When the H–C complex (H(i)–C(i)) in 4H-SiC [#186] (spin-polarized, total moment 0 μB at charge state +1 and 1 μB at charge state 0) is calculated with HSE06 + one-dimensional multiphonon theory (remark: from an extrapolated curve; other routes probably dominate; such values missed their lab check badly, and real capture can be far faster), the σ_n(T = 300 K) for direct multiphonon capture of an electron at a defect of charge +1 is 3.9e-20 cm², the σ_n(T = 150 K) for direct multiphonon capture of an electron at a defect of charge +1 is 5.3e-20 cm², the σ_n(T = 450 K) for direct multiphonon capture of an electron at a defect of charge +1 is 5.7e-20 cm², the direct multiphonon electron capture coefficient at room temperature for the defect in charge state +1 is 7.7e-13 cm³/s and the E_a of the electron capture cross section around 300 K, defect initially in charge state +1 is 0.01 eV.
We ran HISS + one-dimensional multiphonon theory with HSE06 coupling on Fe at an interstitial site (Fe(i)) in monoclinic HfO2 (spin-polarized, total moment 3 μB at charge state +3 and 4 μB at charge state +2) (remark: a lower electronic state was found; the host also self-traps holes; the repulsion is overstated; such values missed their lab check badly, and real capture can be far faster) and found that its hole-capture cross section of the +2 charge state at room temperature, direct multiphonon process is 8.7e-21 cm².
We ran HISS + one-dimensional multiphonon theory with HSE06 coupling on W at an interstitial site (W(i)) in alpha-Al2O3 [#167] (spin-polarized, total moment 2 μB at charge state +2 and 1 μB at charge state +1) (remark: from an extrapolated curve; other routes probably dominate; depends on where the coupling is taken; such values missed their lab check badly, and real capture can be far faster) and found that its σ_n(T = 300 K) for direct multiphonon capture of an electron at a defect of charge +2 is 1.6e-20 cm².
When a vacancy of O next to a vacancy of Zn in wurtzite ZnO [P63mc] (net spin 1 μB at charge +1 and 0 μB at charge 0) is calculated with DD-r²SCAN + one-dimensional multiphonon theory with HSE06 coupling (remark: the carrier changes its orbital on the way; from an extrapolated curve; near or past the s-wave limit, so it only shows fast capture; such values missed their lab check badly, and real capture can be far faster), the hole-capture cross section of the 0 charge state at room temperature, direct multiphonon process is 6.3e-14 cm².
When substitutional Sb on the Zr site (Sb(Zr)) in monoclinic ZrO2 [#14] (spin-polarized, total moment 1 μB at charge state 0 and 0 μB at charge state -1) is calculated with r²SCAN + one-dimensional multiphonon theory with HSE06 coupling (remark: one charge is never the lowest (negative U); such values missed their lab check badly, and real capture can be far faster), the σ_n(T = 300 K) for direct multiphonon capture of an electron at a defect of charge 0 is 5.7e-17 cm².
When Sn on In's site next to a vacancy of In in bixbyite In2O3 [Ia-3] (on the In site with 6 O neighbours at a mean 2.18 Å and the In site with 6 O neighbours at a mean 2.19 Å, net spin 2 μB at charge +2 and 1 μB at charge +1) is calculated with HSE06 + one-dimensional multiphonon theory (remark: the carrier changes its orbital on the way; other routes probably dominate; depends on where the coupling is taken; such values missed their lab check badly, and real capture can be far faster), the σ_n(T = 300 K) for direct multiphonon capture of an electron at a defect of charge +2 is 3.2e-16 cm², the σ_n(T = 150 K) for direct multiphonon capture of an electron at a defect of charge +2 is 8.3e-17 cm², the σ_n(T = 450 K) for direct multiphonon capture of an electron at a defect of charge +2 is 8.4e-16 cm², the direct multiphonon electron capture coefficient at room temperature for the defect in charge state +2 is 8e-09 cm³/s and the E_a of the electron capture cross section around 300 K, defect initially in charge state +2 is 0.06 eV.